With r²SCAN, we obtain for Zn2BiLi3O6 (space group C2/m) a K0 of 109 GPa. Calculations on Re2Ca2NaCsO10 (space group P4/nmm) with r²SCAN yield a K0 of 40 GPa. With r2SCAN+rVV10, we obtain for Ca5Cd3O8 (space group R-3m) a K0 of 131 GPa. Calculations on TaOsIr2 (space group Cmcm) with r²SCAN yield a K0 of 352 GPa.